First-principles data

Within rev-vdW-DF2//PBE0-D3(BJ), the gas-phase reaction Al(CH3CH(CH2)CH3)2(MeCp) → Al(CH3CH(CH2)CH3)(MeCp)(CH3) + CH3CHCH2 (remark: the same calculation in ωB97M-V missed its lab check on main-group barriers; a bond opens before this saddle, over an unknown barrier) is found to have an activation enthalpy at 298 K (one step) of 146.9 kJ/mol.
Within r2SCAN-D4//PBE0-D3(BJ), the gas-phase reaction GaMe3 + H2S → GaMe2(SH) + CH4 (remark: not checked against measurements; the barrier from the reactants' complex may be much higher) is found to have a ΔH^‡ at 298 K for one step, referenced to isolated reactants of 23.0 kJ/mol.
the gas-phase reaction Zn(C<sub>2</sub>H<sub>5</sub>)<sub>2</sub> + CH<sub>3</sub>OH → Zn(C<sub>2</sub>H<sub>5</sub>)(CH<sub>3</sub>O) + C<sub>2</sub>H<sub>6</sub> was studied in CCSD(T)//ωB97X-D3(BJ) (remark: the same calculation in ωB97M-V missed its lab check on activation energies; its basis overbinds saddles with such heavy atoms, so the barrier is probably too low), where its activation enthalpy at 298 K relative to the separated reactants on the singlet surface equals 57.4 kJ/mol.
Within r2SCAN-D4//ωB97X-D3(BJ), the gas-phase protolysis Ga(CH3)3 + CH3OH → Ga(CH3O)(CH3)2 + CH4 (remark: the same calculation in ωB97M-V missed its lab check on activation energies) is found to have an activation enthalpy at 298 K relative to the separated reactants on the singlet surface of 11.5 kJ/mol.
Within r2SCAN-D4//ωB97X-D3(BJ), gas-phase ligand exchange between MoO<sub>2</sub>I<sub>2</sub> and SiH(CH<sub>3</sub>)<sub>3</sub> to form MoH(O)<sub>2</sub>I and SiI(CH<sub>3</sub>)<sub>3</sub> (remark: not checked against measurements) is found to have an activation enthalpy at 298 K relative to the separated reactants on the singlet surface of 83.1 kJ/mol.
the gas-phase ligand exchange Pt(MeCp)(CH3)3 + Zn(C2H5)2 → Pt(C2H5)(MeCp)(CH3)2 + Zn(C2H5)(CH3) was studied in PW6B95-D3(BJ)//ωB97X-D3(BJ) (remark: not checked against measurements; a far lower saddle may exist), where its activation enthalpy at 298 K relative to the separated reactants on the singlet surface equals 156.1 kJ/mol.
Within RPBE//PBE0-D3(BJ), the gas-phase reaction AlH2(iPr-amd) → AlH2(CH3) + CH3CH(CH3)NC(CH3)NCHCH3 (iPr-amd: N,N'-diisopropylacetamidinate) (remark: the same calculation in ωB97M-V missed its lab check on main-group barriers; a bond opens before this saddle, over an unknown barrier) is found to have an activation enthalpy at 298 K (one step) of 207.2 kJ/mol.
Within ωB97M(2)//PBE0-D3(BJ), the gas-phase reaction AlH2(NMe2) → AlH + HNMe2 (remark: not checked against measurements; the program warned about an electronic state) is found to have an enthalpy of activation at 298 K (one step) of 287.4 kJ/mol.
Within ωB97M(2)//PBE0-D3(BJ), the gas-phase reaction AlHCl2 → AlCl + HCl (remark: the same calculation in ωB97M-V missed its lab check on main-group barriers) is found to have an activation enthalpy at 298 K (one step) of 296.1 kJ/mol.
Within r2SCAN-D4//PBE0-D3(BJ), the gas-phase reaction SiCl3(NMe2) → SiHCl3 + MeN=CH2 (remark: not checked against measurements) is found to have an enthalpy of activation at 298 K (one step) of 300.8 kJ/mol.
Within PW6B95-D3(BJ)//ωB97X-D3(BJ), the gas-phase reaction HN(CH3)2 + cyclo[OSiH2OSiH2OSiH2OSiH2] → CH3N(CH3)SiH2OSiH2OSiH2OSiH2OH (second reactant: a molecular model of a siloxane ring of four Si; surface modeled: silica) (remark: not checked against measurements) is found to have an activation enthalpy at 298 K relative to the separated reactants on the singlet surface of 83.9 kJ/mol.
the gas-phase reaction SnMe3(NMe2) → SnHMe3 + MeN=CH2 was studied in r2SCAN-D4//PBE0-D3(BJ) (remark: not checked against measurements), where its enthalpy of activation at 298 K (one step) equals 232.5 kJ/mol.
the gas-phase reaction AlH2F → AlF + H2 was studied in r2SCAN+rVV10//ωB97M-V (remark: the same calculation in ωB97M-V missed its lab check on main-group barriers), where its activation enthalpy at 298 K (one step) equals 315.0 kJ/mol.
Within ωB97M(2)//PBE0-D3(BJ), the gas-phase reaction SiCl3OCH(CH2N(CH3)2)(CH3) → CH3N(CH3)CH2C(CH3)O + SiHCl3 (remark: the same calculation in ωB97M-V missed its lab check on main-group barriers) is found to have an activation enthalpy at 298 K (one step) of 250.8 kJ/mol.
Within PBE0-D3(BJ), the gas-phase reaction BiH2(OiPr) → BiH3 + Me2CO (remark: not checked against measurements) is found to have an enthalpy of activation at 298 K (one step) of 183.6 kJ/mol and a S<sub>TS</sub> − S<sub>reactants</sub> at 298 K and 1 bar, single step of -6 J/(mol K).
the gas-phase reaction Mo(MeCp)(CO)(NO) + cyclo[NHSiH2NHSiH2] → MoH(cyclo[NSiH2NHSiH2])(MeCp)(CO)(NO) (second reactant: a molecular model of a silazane ring of two Si; surface modeled: silicon nitride) was studied in r2SCAN-D4//ωB97X-D3(BJ) (remark: not checked against measurements; a structure keeps a stray imaginary mode), where its activation enthalpy at 298 K relative to the separated reactants on the singlet surface equals -40.5 kJ/mol.
Within r2SCAN-D4//ωB97X-D3(BJ), BCl<sub>3</sub> + SiH<sub>3</sub> → BCl<sub>2</sub> + SiH<sub>3</sub>Cl (abstraction, gas phase) (remark: the same calculation in ωB97M-V missed its lab check on activation energies; the saddle lies below the separated products) is found to have a H(TS) − H(separated reactants) at 298 K on the doublet (S = 1/2) surface of 32.3 kJ/mol.
Within r2SCAN-D4//ωB97X-D3(BJ), the gas-phase reaction SiCl3(CH2CH2CH3) + Si(CH3)(OSiH3)3 → SiCl2(CH3)(CH2CH2CH3) + SiCl(OSiH3)3 (second reactant: a molecular model of a methyl; surface modeled: a low-k organosilicate) (remark: not checked against measurements) is found to have an activation enthalpy at 298 K relative to the separated reactants on the singlet surface of 265.7 kJ/mol.
the gas-phase reaction AsH2(SMe) → AsH + MeSH was studied in ωB97M-V//PBE0-D3(BJ) in PySCF (remark: not checked against measurements; the products need a change of spin), where its enthalpy of activation at 298 K (one step) equals 185.3 kJ/mol.
the gas-phase oxidative addition Ru(Me-amd)2(CO) + H2O → RuH(Me-amd)2(OH)(CO) (Me-amd: N,N'-dimethylacetamidinate) was studied in PW6B95-D3(BJ)//ωB97X-D3(BJ) (remark: the same calculation in ωB97M-V missed its lab check on activation energies; part of the path wasn't followed, so the barrier may be higher), where its activation enthalpy at 298 K relative to the separated reactants on the singlet surface equals 88.2 kJ/mol.
Within PBE0-D3(BJ)//ωB97X-D3(BJ), the gas-phase reaction Si(CH3)3(NHSi(CH3)3) + cyclo[CH2SiH2CH2SiH2] → Si(CH3)3(CH2SiH2CH2SiH2NHSi(CH3)3) (second reactant: a molecular model of a carbosilane ring of two Si; surface modeled: a low-k organosilicate) (remark: not checked against measurements) is found to have an activation enthalpy at 298 K relative to the separated reactants on the singlet surface of 151.6 kJ/mol.
Within r2SCAN-D4//PBE0-D3(BJ), the gas-phase reaction PH2(NMe2) → PH3 + MeN=CH2 (remark: not checked against measurements) is found to have an enthalpy of activation at 298 K (one step) of 284.3 kJ/mol.
the gas-phase formation of Sn(SiH<sub>3</sub>)Cl and HCl from SnCl<sub>2</sub> and SiH<sub>4</sub> by silylation was studied in PBE0-D3(BJ)//ωB97X-D3(BJ) (remark: not checked against measurements; the saddle lies below the separated products), where its activation enthalpy at 298 K relative to the separated reactants on the singlet surface equals 114.0 kJ/mol.
the gas-phase reaction SiMe3(NEt2) + H2O → SiMe3(OH) + HNEt2 was studied in r2SCAN-D4//PBE0-D3(BJ) (remark: not checked against measurements; the barrier from the reactants' complex may be much higher), where its ΔH^‡ at 298 K for one step, referenced to isolated reactants equals 74.0 kJ/mol.